According to r2SCAN, Cs2BiPaO6 in Fm-3m has an energy above the convex hull of 26 meV atom⁻¹, a cohesion energy of 4.95 eV atom⁻¹, a theoretical density of 8.05 g cm⁻³ and a formation energy per atom including spin-orbit coupling of -2.211 eV atom⁻¹.